DFT results

compound & space group & case & functional & remark & result \\
\hline
TiSi2 & Cmcm & Ge on Si's site, the 4c Si site whose nearest neighbor is Si at 2.51 Å & RPBE & not checked against measurements & formation energy relative to that of Ge's most stable site (extreme Ti-rich limit, where a native defect costs no energy) 0.02 eV; formation energy relative to that of Ge's most stable site (extreme Si-rich limit, where a native defect costs no energy) 0.02 eV; formation energy relative to that of Ge's most stable site (chemical potentials midway between their two extremes) 0.02 eV \\
NiAl & Pm-3m & Ge substitutional on Ni & DFT-r2SCAN & not checked against measurements & formation energy relative to that of Ge's most stable site (extreme Ni-rich limit, where a native defect costs no energy) 2.55 eV; formation energy relative to that of Ge's most stable site (extreme Al-rich limit, where a native defect costs no energy) 0.50 eV; formation energy relative to that of Ge's most stable site (chemical potentials midway between their two extremes) 1.53 eV \\
RhSi & Pnma & Ge substitutional on Rh & DFT-PBEsol & not checked against measurements & formation energy relative to that of Ge's most stable site (extreme Rh-rich limit, where a native defect costs no energy) 5.82 eV; formation energy relative to that of Ge's most stable site (extreme Si-rich limit, where a native defect costs no energy) 0.00 eV; formation energy relative to that of Ge's most stable site (chemical potentials midway between their two extremes) 2.80 eV \\
Al$_3$Sc & Pm-3m & Ge substitutional on Al & DFT-r2SCAN & not checked against measurements & formation energy relative to that of Ge's most stable site (extreme Al-rich limit, where a native defect costs no energy) 0.00 eV; formation energy relative to that of Ge's most stable site (extreme Sc-rich limit, where a native defect costs no energy) 0.00 eV; formation energy relative to that of Ge's most stable site (chemical potentials midway between their two extremes) 0.00 eV \\
PtSi & Pnma & Ge substitutional on Si & DFT-r2SCAN & not checked against measurements; the crystal distorts easily, so it may depend on the cell & formation energy relative to that of Ge's most stable site (extreme Pt-rich limit, where a native defect costs no energy) 0.00 eV; formation energy relative to that of Ge's most stable site (extreme Si-rich limit, where a native defect costs no energy) 0.00 eV; formation energy relative to that of Ge's most stable site (chemical potentials midway between their two extremes) 0.00 eV \\
Ni2Si & Pnma & Ge on Ni's site, the 4c Ni site whose nearest neighbor is Si at 2.32 Å & DFT-r2SCAN & not checked against measurements & formation energy relative to that of Ge's most stable site (extreme Ni-rich limit, where a native defect costs no energy) 3.43 eV; formation energy relative to that of Ge's most stable site (extreme Si-rich limit, where a native defect costs no energy) 0.08 eV; formation energy relative to that of Ge's most stable site (chemical potentials midway between their two extremes) 1.76 eV \\
TaSi$_2$ & P6$_2$22 & Ge substitutional on Si & RPBE & not checked against measurements & formation energy relative to that of Ge's most stable site (extreme Ta-rich limit, where a native defect costs no energy) 0.00 eV; formation energy relative to that of Ge's most stable site (extreme Si-rich limit, where a native defect costs no energy) 0.00 eV; formation energy relative to that of Ge's most stable site (chemical potentials midway between their two extremes) 0.00 eV \\
NiSi & Pnma & Ge substitutional on Ni & DFT-r2SCAN & not checked against measurements & formation energy relative to that of Ge's most stable site (extreme Ni-rich limit, where a native defect costs no energy) 4.39 eV; formation energy relative to that of Ge's most stable site (extreme Si-rich limit, where a native defect costs no energy) 0.18 eV; formation energy relative to that of Ge's most stable site (chemical potentials midway between their two extremes) 2.29 eV \\
CoSi2 & Fm-3m & interstitial Ge & DFT-r2SCAN & not checked against measurements & formation energy relative to that of Ge's most stable site (extreme Co-rich limit, where a native defect costs no energy) 3.50 eV; formation energy relative to that of Ge's most stable site (extreme Si-rich limit, where a native defect costs no energy) 3.24 eV; formation energy relative to that of Ge's most stable site (chemical potentials midway between their two extremes) 3.26 eV \\